DFT results

A film with its surfaces parallel to the (110) planes of Sr3CaZn2 intermetallic (slab thickness of about 8 Å) was studied in DFT-HSE06, where its calculated band-gap energy equals 0.00 eV.